First-principles data

gaseous MgCp(iPr)⁻ (doublet, anion of: (cyclopentadienyl)(isopropyl)magnesium) was studied in ωB97X-D3(BJ) (remark: the ion is at best metastable), where its Hirshfeld charge on the Mg atom equals 0.07 e, its Hirshfeld charge on the cyclopentadienyl ligand equals -0.56 e, its Hirshfeld charge on the isopropyl ligand equals -0.51 e, its Hirshfeld spin population on the Mg atom equals 0.69, its Hirshfeld spin population on the cyclopentadienyl ligand equals 0.17 and its Hirshfeld spin population on the isopropyl ligand equals 0.14.